We ran r²SCAN+rVV10 on a superlattice of alternating (001) layers of rock-salt MgO and BeO (repeating sequence of 5 then 1 cation planes, unstressed cell) (remark: not checked against measurements) and found that its ΔE vs. 0.833 rocksalt MgO + 0.167 wurtzite BeO is 201.0 meV per formula unit.